rev-vdW-DF2 gives the dissociation of adsorbed Al(CH₃)₂Cl into adsorbed Al(CH₃)Cl and CH₃ on the Al/Rh-terminated RhAl(110) surface bearing 5.9 Cl atoms per nm² (1.01 nm² cell) (remark: this method missed its lab check on clean surfaces' barriers; the barrier may be too high, as the path starts above the reactants' lowest state; the layer rearranges into a higher form than its reference, and a lower one may exist) a TS energy vs. gas-phase reactant of -0.64 eV and a TS energy shift, covered minus clean surface, gas-referenced of 0.98 eV.
PBEsol + non-self-consistent spin-orbit coupling on rescaled r²SCAN geometries gives NTa (Fm3̄m, #225) (remark: not checked against measurements) an area-normalized bulk ballistic conductance G_bal/A along [111] at 300 K of 1.61 ×10¹⁵ S/m².
r²SCAN on HSE06 geometries predicts that the complex formed by silicon replacing zirconium and silicon replacing zirconium in baddeleyite (O₂Zr) (charge -1, spin 1/2, about C1 symmetry, nucleus: O with 1 Si at 1.81 Å and 3 Zr at 2.19 to 2.29 Å, 2.21 Å from the atom with the most spin) (remark: this charge is never the stable one) has a quadrupolar coupling constant χ of oxygen-17 of -2.60 MHz and a Voronoi spin population of the atom of 0.055 electrons.
HSE06+rVV10 on r²SCAN+rVV10 geometries gives GaS monolayer, free-standing, with one top-side S point vacancy and one Re atom (remark: the same calculation in r2SCAN+rVV10 missed its lab check; the top is a crossing of two electronic states; the highest hop lies on one face, not in the crossing) a transition-state energy for penetration relative to the free atom of -0.28 eV and a transition-state energy for passing through the sheet, relative to an adatom on the pristine sheet of -0.20 eV.
RPBE predicts that a single W adatom on Ru(0001) with Cu in a quarter of its top layer (remark: the same calculation in r2SCAN+rVV10 missed its lab check on metal adatoms; the added element's arrangement is assumed) has an E_ad, free-atom reference (negative for exothermic adsorption) of -6.484 eV.
B3LYP-D4/C-PCM with 12 explicit outer waters predicts that the aqueous [MnBr(H₂O)₅]⁺ ion (octahedral, sextet) has an average first-shell Mn–Br distance of 2.692 Å, a mean Mn–O(water) bond distance of 2.236 Å, a n_HB donated to outer-shell waters of 9 and a number of H-bonds accepted from outer-shell waters of 4.
r²SCAN-D4/SMD//B3LYP-D4 predicts that the aqueous cleavage of the Si-H bond of Si(SiH3)(OH)2-H (a cluster model of silicon) by water (helped by NH3) (3 further explicit waters, etchant at 1 mol/L, associative path) (remark: this method missed its lab check) has a ΔG_RC relative to isolated reactants (T = 25 °C) of 1.6 kJ/mol, a free energy of TS1 (Si–O formation with H transfer) relative to the isolated reactants at 25 °C of 39.7 kJ/mol, a G_rel of the intermediate (adduct, 25 °C, separated reactants as reference) of 34.4 kJ/mol, a ΔG_TS2 (Si-H breaking + H transfer, T = 25 °C, relative to the free reactants) of 44.9 kJ/mol and a Gibbs free energy change from the separated reactants to the product complex at 25 °C of -87.6 kJ/mol.
r²SCAN molecular dynamics predicts that the recoil ejection of Ga from the surface of GaAs(100)-(2×2), ending in As-S pairs (kick along the outward normal to the Ga atom, which has 3 Ga-As and 1 Ga-S bonds to the surface and lies 1.50 Å below the highest atom, 1.28 nm² cell at 0 K, one trajectory after a recoil of 9.38 eV) has a potential energy change ΔV at 224.17 fs along the trajectory of 6.90 eV.
r²SCAN molecular dynamics predicts that one impact of a neutral 25 eV F atom on F-Si(100)(2×1) with one Si-F bond on each dimer atom (incident along the normal, on a line that passes 1.31 Å from Si 2.5 Å below the top and 0.63 Å from Si 3.9 Å below the top, slab at 0 K, depths below the host's highest atom, negative above it) (remark: one trajectory, not a mean) has a substrate kinetic energy E_k at 0.6 fs of 0.00 eV, a substrate kinetic energy E_k at 4.5 fs of 0.00 eV, a substrate kinetic energy E_k at 8.4 fs of 0.01 eV, a substrate kinetic energy E_k at 12.4 fs of 0.02 eV, a substrate kinetic energy E_k at 16.3 fs of 0.04 eV and a substrate kinetic energy E_k at 20.1 fs of 0.10 eV.
HISS predicts that a threefold-coordinated Ge atom with one dangling bond and three Ge neighbours, near the interface between Al₂O₃ and Ge(001) (0.6 Å into the Ge from interface 2, the lower (001) face of Ge against Al2O3, total charge 0, reaction: among the atoms of Ge• + HCl, a step that breaks O-Al, Al-Cl, O-H and Al-Cl and forms Ge-Cl, Ge-H and Al-O) (remark: one path at one site in one model; a more direct path may be much lower; not checked against measurements) has a forward activation energy of 2.96 eV and an activation energy of the reverse reaction of 0.79 eV.
r²SCAN+rVV10 predicts that wurtzite GaN with Be on 25% of the cation sites and Hf on 25% of the cation sites (stress-free, one quasi-random Ga24Be12Hf12N48 cell, uniform polarization reversal through the layered hexagonal structure) has a mean anion shift relative to the cation sublattice of 1.046 Å and an average dynamical charge per anion along the switching path of -2.93 e.
rev-vdW-DF2//r²SCAN+rVV10 gives the reaction H2(g) + Cl* → H* + HCl(g) (exchange with a surface group; the molecule's H atom bonds to the surface group's Cl atom, and the rest of the molecule stays on the surface) at a surface Al atom on otherwise clean (101̄0)-oriented AlN surface (a neighbouring N bears H, 1.23 nm² cell) (remark: not checked against measurements) an E_ads before reaction (negative = bound) of -0.25 eV and an E(separated products) − E(separated reactants) of 2.31 eV.
G0W0@ωB97X-D3(BJ)//ωB97X-D3(BJ) gives gaseous Mo(CO)4(PMe3) (name: tetracarbonyl(trimethylphosphine)molybdenum) (remark: not checked against measurements) an ionization energy of occupied level 7, counted from the highest, degenerate levels grouped of 14.1 eV, an ionization energy of occupied level 8, counted from the highest, degenerate levels grouped of 14.2 eV, an ionization energy of occupied level 9, counted from the highest, degenerate levels grouped of 14.4 eV, an ionization energy of occupied level 10, counted from the highest, degenerate levels grouped of 14.5 eV, an ionization energy of occupied level 11, counted from the highest, degenerate levels grouped of 14.8 eV and an ionization energy of occupied level 12, counted from the highest, degenerate levels grouped of 15.1 eV.
LAK on r²SCAN geometries predicts that a Ga atom (bonded to 6 O; 3.82 Å from the defect) at an O vacancy holding two H (charge +2; as one H on metal and a hydroxyl; the missing O was bonded to 3 Ga; nearest metals Ga at 1.8 Å, Ga at 1.8 Å, Ga at 2.3 Å, Ga at 2.9 Å and Ga at 3.3 Å) in Ga₂O₃ (amorphous) (remark: such values missed their lab check; a learned potential made the glass; the sign means little, as η is near 1) has a ⁷¹Ga quadrupolar coupling constant C_Q of -12.9 MHz.
HSE06 gives the complex formed by an interstitial hydrogen atom and nitrogen replacing oxygen in GaInO₄Zn (P2/m, #10) (with its cations ordered, on the O site with 2 Ga + 2 Zn neighbours at a mean 2.03 Å, net spin 1 μB at charge +3 and 0 μB at charge +2, in a metastable form at charge +2) (remark: one charge is never the lowest (negative U); the pair isn't bound at some charges; such energies were too low in their lab check) a vertical photoluminescence energy for electron capture at charge +3 of 0.54 eV and a vertical optical ionization energy, hole to the valence band, initial charge state +3 of 2.48 eV.
r²SCAN molecular dynamics predicts that one impact of a neutral 50 eV Ar atom on reconstructed bare β-Si₃N₄(0001) (incident along the normal, aimed at a point 0.1 Å from the middle of the widest gap between the top atoms, on a line that passes 0.24 Å from N 1.7 Å below the top and 1.54 Å from Si 1.9 Å below the top, slab at 0 K, depths below the host's highest atom, negative above it) (remark: one trajectory, not a mean) has a projectile d_NN (t = 38.7 fs) of 2.24 Å, a projectile d_NN (t = 83.9 fs) of 2.32 Å, a projectile d_NN (t = 150.9 fs) of 2.49 Å, a projectile d_NN (t = 201.3 fs) of 2.63 Å and a projectile d_NN (t = 229.1 fs) of 3.35 Å.